Simulation summary

## monoclinic hafnia, tungsten at an interstitial site (W_i), charge -1, spin 1/2, about C1 symmetry
HSE06 results
summed spin population Σρ(Hf): 0.03 electrons
summed spin population Σρ(O): 0.25 electrons
summed spin population Σρ(W): 0.72 electrons

## ordered Hf0.5Zr0.5O2 (Pc), titanium on the hafnium site (TiHf), polar orthorhombic phase, Hf and Zr in alternate (001) planes, charge -1, spin 1/2, about C1 symmetry
HSE06 results
summed spin population Σρ(Hf): 0.00 electrons
summed spin population Σρ(O): 0.07 electrons
summed spin population Σρ(Ti): 0.91 electrons
summed spin population Σρ(Zr): 0.02 electrons